First-principles data

the conversion of adsorbed IrF6 and adsorbed aluminum into adsorbed IrF5 and adsorbed AlF on Ir(111) was studied in rev-vdW-DF2 (remark: the barrier may be too low, as DFT didn't follow the whole path), where its length of the breaking Ir-F bond in the transition state equals 2.57 Å, its forming F-Al bond distance at the TS equals 3.43 Å, its magnitude of the imaginary frequency at the transition state in the rigid-slab approximation equals 117 cm^-1, its q_ads(TS), net Bader charge equals -0.06 e and its ΔZPE‡ (forward) equals -0.02 eV.